Simulation summary

We ran r2SCAN+SOC on Pd2 Ta1 (Immm, #71) (remark: doubtful: it includes the strain energy of another functional's geometry) and found that its E_form is -0.5 eV atom⁻¹. We ran HISS+SOC on the (100) face of Mg2 O3 Sr1 (Immm, #71) (8.3-Å-thick slab) and found that its calculated smallest valence-to-conduction band gap at the same k-point is 3.774 eV. When the (010) face of Cu1 Pd4 Sn1 (C2/m, #12) (8.6-Å-thick slab) is calculated with AM05, the near-Fermi-level density of states (DOS, window half-width ≈ 0.2 eV) is 0.430 states/eV per atom. We ran vdW-DF-C09 on the (110) surface of Ir2CoPt (P4mm) (3.8 Å film) and found that its magnetic moment is 0.4 Bohr magnetons per atom. We ran r2SCAN+rVV10 on Co3 Ni6 Pt2 Rh5 (Fmm2, #42) (remark: doubtful: it includes the strain energy of another functional's geometry) and found that its energy relative to the composition-weighted average of PtCo4Ni3 and PtRh4Ni3 in their Pmm2 forms is -1.415 meV per atom. When the (100) face of Fe1 Sc1 Si1 (P4/nmm, #129) (7.8-Å-thick slab) is calculated with HSE12s, the magnetic moment is 0.9 Bohr magnetons per atom. When As3 Ca6 O2 (I4/mmm, #139) is calculated with r2SCAN+SOC, the near-Fermi-level density of states (DOS, window half-width ≈ 0.4 eV) is 0.506 states/eV per atom. We ran DFT (PBEsol) on the (111) face of vacancy-ordered double perovskite cesium hexabromotellurate (Fm-3m, #225) (12.6-Å-thick slab) and found that its E_surf is 0.1 J/m2. We ran hybrid DFT (HSE06) on the (100) face of Ag8 Sn3 (C2/m, #12) (13.6-Å-thick slab) (remark: doubtful: it includes the strain energy of another functional's geometry) and found that its E_surf is 0.8 J/m2. We ran DFT (LDA) on F1 Fe1 Se1 (P3m1, #156) and found that its magnetic moment is 1.0 Bohr magnetons per atom. When Au incorporated on the Fe sublattice (Au_Fe) in Fe1 Pt1 Rh6 (P4/mmm, #123) (1 out of 4) is calculated with MS-PBEl, the near-Fermi-level density of states (DOS, window half-width ≈ 0.4 eV) is 1.218 states/eV per atom, the electron spin polarization in an energy window around E_F is 2.34 %, the net spin magnetic moment per cell is 3.536 μB and the maximum site-projected spin moment is 3.182 μB. When Al1 Ba1 Ge1 Hg1 Zn1 (C2, #5) is calculated with SG4, the near-Fermi-level density of states (DOS, window half-width ≈ 0.4 eV) is 0.334 states/eV per atom.